formula; space group; system; method; remark; result
NiPtZn3Sn2; P63/mmc; dilute Y solute; r2SCAN meta-GGA; "it replaces Sn; with a chemical potential of -0.09 eV for the replaced atom"; ΔH_sol (elemental solute reference) -1.05 eV
LuPt2Si; Pnma, no. 62; dilute Cu solute; r2SCAN meta-GGA; "it replaces Si; with a chemical potential of -1.17 eV for the replaced atom"; ΔH_sol (elemental solute reference) 0.27 eV
NiAs-type PtBi; P63/mmc, no. 194; dilute Mn solute; r2SCAN meta-GGA; "it replaces Bi; with a chemical potential of -0.56 eV for the replaced atom"; ΔH_sol (elemental solute reference) -0.67 eV
Ni3N; P6322; dilute Bi solute; r2SCAN meta-GGA; "it replaces Ni; with a chemical potential of 0.0 eV for the replaced atom"; ΔH_sol (elemental solute reference) 3.48 eV
L10 MnPt; -; dilute Fe solute; r2SCAN meta-GGA; "it replaces Mn; with a chemical potential of -1.23 eV for the replaced atom"; ΔH_sol (elemental solute reference) -0.02 eV
CaNi4Sn2; I4/mcm, no. 140; dilute In solute; r2SCAN meta-GGA; "it replaces Sn; with a chemical potential of -0.72 eV for the replaced atom"; ΔH_sol (elemental solute reference) -0.32 eV
Sc3PtSi3; Pnma, no. 62; dilute P solute; r2SCAN meta-GGA; "it replaces Si; with a chemical potential of -1.2 eV for the replaced atom"; ΔH_sol (elemental solute reference) -1.93 eV
NbAs; I41md, no. 109; dilute Si solute; r2SCAN meta-GGA; "it replaces As; with a chemical potential of -1.25 eV for the replaced atom"; ΔH_sol (elemental solute reference) -0.25 eV
TaRu7; P-6m2; dilute Pt solute; r2SCAN meta-GGA; "it replaces Ru; with a chemical potential of 0.0 eV for the replaced atom"; ΔH_sol (elemental solute reference) -0.75 eV
L21 Co2FeSi; -; dilute Pd solute; r2SCAN meta-GGA; "it replaces Si; with a chemical potential of -1.23 eV for the replaced atom"; ΔH_sol (elemental solute reference) 0.55 eV
Zr5SiSb3; P63/mcm, no. 193; dilute Rh solute; r2SCAN meta-GGA; "it replaces Si; with a chemical potential of -1.56 eV for the replaced atom"; ΔH_sol (elemental solute reference) -1.45 eV
Mn; I-43m, no. 217; dilute W solute; r2SCAN meta-GGA; it replaces Mn; "ΔH_sol (elemental solute reference) 0.24 eV; relaxation volume ΔV_rel -4.5 Å³ per solute atom; μ_solute 0.1 μB"
MoTe2; P21/m; dilute Ru solute; r²SCAN+rVV10; "it replaces Mo; with a chemical potential of -0.87 eV for the replaced atom"; ΔH_sol (elemental solute reference) -0.64 eV
ZrRhSn; P-62c, no. 190; dilute Si solute; r2SCAN meta-GGA; "it replaces Sn; with a chemical potential of -0.77 eV for the replaced atom"; ΔH_sol (elemental solute reference) -1.12 eV
Co2Si; Pnma; dilute Ga solute; r2SCAN meta-GGA; "it replaces Si; with a chemical potential of -0.96 eV for the replaced atom"; ΔH_sol (elemental solute reference) 0.19 eV
DyNi2Ga3; P6/mmm, no. 191; dilute Mo solute; r2SCAN meta-GGA; "it replaces Ga; with a chemical potential of -0.51 eV for the replaced atom"; ΔH_sol (elemental solute reference) 1.00 eV